tetragonal Mn2Al (I4/mcm) by mBEEF (remark: not the ground state; doubtful) -> N(E) within ~0.2 eV of EF 1.143 states/eV per atom
rhombohedral TiSi5C6 (R3) by PET-OMAD-S (machine-learned potential) -> formation enthalpy -0.2 eV/atom
NaNCO (R3m), at 2.5 GPa by PBEsol -> CBM effective mass 0.63 m0
Al5P2AsSb2 (R3m), -3% biaxial strain in the (0001) plane by PBEsol -> volume per atom 23 Å^3/atom
orthorhombic CrIrTe (Cmcm), [010]–[001] shear strain: +2.4% by rVV10 -> lowest ω_opt(Γ) (< 0 if imaginary) 71.37 cm-1
tetragonal Mg2TaIn (P4/mmm) by HSE06 -> volume per atom 19 Å^3/atom
monoclinic NiAu2Ag (Cm) by MACE-MPA-0 (machine-learned potential) -> volume per atom 16 Å^3/atom
HgZn3Se3Te (Pmm2) by PBEsol (remark: without LO-TO splitting) -> highest-frequency Γ mode without LO–TO splitting 216 cm-1
monoclinic CdHgZn2TeSe3 (Cm) by HSE06 -> formation enthalpy -0.6 eV/atom
monoclinic Zr3Ti6CN2 (C2/m) by vdW-DF3-opt2 -> N(E) within ~0.4 eV of EF 0.740 states/eV per atom
SrCuO6I (P312) by HSE06 -> largest local magnetic moment (spin contribution) 1.096 μ_B
tetragonal MgGeAs2 (I-42d) by OFR2 -> formation enthalpy -0.3 eV/atom
SrSbS2Cl (C2/m) by PBEsol -> formation enthalpy -1.3 eV/atom
trigonal PbMgSnS3 (P3m1) by HSE06 (remark: doubtful: it includes the strain energy of another functional's geometry) -> formation enthalpy -0.7 eV/atom
Pb4SSe2Te (R3m), +3% biaxial strain in the (11-20) plane, other dimensions held by PET-OMat-S (machine-learned potential) -> strain energy 11.93 meV per atom, mean in-plane normal stress in the tension-positive convention 1.843 GPa
rhombohedral NaZr2PTe2 (R-3m), constrained to the NaZr2AsTe2 lattice by MACE-MPA-0 (machine-learned potential) (remark: without LO-TO splitting) -> highest-frequency Γ mode without LO–TO splitting 297 cm-1